Calculated properties

ReWTe₄ (Cm), at 3 GPa; PBE+D3(BJ); calculated band gap: 0.00 eV
Zr₂YNaO₆ (Fm-3m); DFT-PBE; VRH shear modulus G: 78.15 GPa; Young's modulus E in the Hill approximation: 201.7 GPa; relative total energy (Amm2 phase taken as zero): 190.3 meV/atom
WMo2N3 (P-3m1), -1.6% biaxial strain in the (0001) plane; vdW-DF-cx; DOS within ~0.4 eV of EF: 0.463 states/eV per atom
NiFeB (Ima2); DFT-PBEsol; V/N: 8.7 A^3/atom
NiFe₇ (C2/m), +1% biaxial strain in the (001) plane; DFT-PBE; DOS within ~0.2 eV of EF: 0.937 states/eV per atom; spin polarization ratio near the Fermi energy: 6.78 %; largest on-site spin moment: 2.309 μ_B
MnTe (manganese telluride) (Cmc2₁); HSEsol; net magnetization: 0.00 μB per atom
IrCuAl (P3m1); DFT (LDA); calculated band gap: 0.00 eV
Ni₃Pt₃Fe₂ (P4mm), -2% biaxial strain in the (001) plane; PET-OMat-S (machine-learned potential); V/N: 12.6 A^3/atom